DFT results

When an In atom (bonded to 6 O; 3.85 Å from the defect) at an O vacancy holding one H (charge -1; as H on metal; the missing O was bonded to 2 In and 1 Ga; nearest metals Ga at 1.5 Å, In at 1.8 Å, In at 2.3 Å, Zn at 3.1 Å and Zn at 3.2 Å) in InGaZnO4 quenched into the amorphous state at 3 K ps⁻¹ is calculated with HSE06 on r²SCAN geometries (remark: such values missed their lab check, which had only other elements; a learned potential made the glass; it may ionize in a larger cell; metals trap two of the electrons, and in HSE06 such forms are almost never as stable as charge +1), the C_Q (e²qQ/h) of ¹¹⁵In is -208 MHz.